Computed values

the aqueous cleavage of the Si-H bond of Si(GeH3)(OH)2-H (a cluster model of SiGe) by water, 3 further explicit waters, in pure water, associative path / ωB97M-V/SMD//B3LYP-D4 (remark: this method missed its lab check) / electronic energy of the reactant complex relative to the separated reactants -41.4 kJ/mol / electronic energy of the first transition state relative to the separated reactants (Si-O forms and 2 H transfers) 32.8 kJ/mol / electronic energy of the intermediate relative to the separated reactants (adduct) 28.3 kJ/mol / electronic energy of the second transition state relative to the separated reactants (Si-H breaks and H transfer) 55.7 kJ/mol / electronic energy of the product complex relative to the separated reactants -98.5 kJ/mol
gas-phase dissociation Ir(iPr-amd)(CO)2⁻ → Ir(iPr-amd)(CO)⁻ + CO, iPr-amd: N,N'-diisopropylacetamidinato / ωB97M-V//ωB97X-D3(BJ) (remark: not checked against measurements) / dissociation energy at 0 K 1.64 eV